formula	space group	functional	remark	total magnetic moment per atom [Bohr magnetons per atom]
Hg1 Mo2 Pb1 S4	P3m1	r2SCAN	-	0.00
Cl1 In1 Te1	P2₁/m	r²SCAN+rVV10	-	0.00
CsRbBr6	R-3m	r2SCAN	-	0.00
Si1 Te1 Ti1	I4/mmm	r²SCAN+rVV10	-	0.00
PtRhSe2I2	P2/m	r²SCAN+rVV10	-	0.00
Ba4 N2 Te1	P2/m	r²SCAN+rVV10	-	0.00
I2 Mg9 Se8	P3̄m1	r²SCAN+rVV10	-	0.00
Cs2RbBiF6	P21/c	r2SCAN	-	0.00
Al2 Ru1 Tc1	P4/mmm	PBEsol	-	0.00
Rb3Ag3P2	R-3m	r2SCAN	-	0.00
F4 K4 O6 Ti3	Fmm2	r²SCAN+rVV10	-	0.00
In2 O5 Ti1	C2/m	optB86b-vdW	-	0.00
ordered GeSe₀.₅S₀.₅	Pmc2₁	r2SCAN	-	0.00
Ba2 H1 N1	P3̄m1	r²SCANh	-	0.00
Ca2 H6 Li1 Pd1	Fm3̄m	r2SCAN	-	0.00
Ba1 F4 Mg1	Cmc2₁	r²SCAN+rVV10	-	0.00
Cs2SrSb2O7	C2/c	r2SCAN	-	0.00
Co1 Ge3 Tc4	P4/mmm	r2SCAN	the magnetic order is undecided	0.00
Ag9Au7S8	R-3m	r2SCAN	-	0.00
Cd2 Mg1 O6 Te1	R3	r2SCAN	-	0.00
Ca3Pd2H7	I4/mmm	r²SCAN+rVV10	-	0.00
NbSe2Br2	C2/m	optB86b-vdW	-	0.00
Cl2 Mg1 O4	P1̄	r2SCAN	-	0.00
Br4 Cl2 Cs1 Rb1	Pmn2₁	r²SCAN+rVV10	-	0.00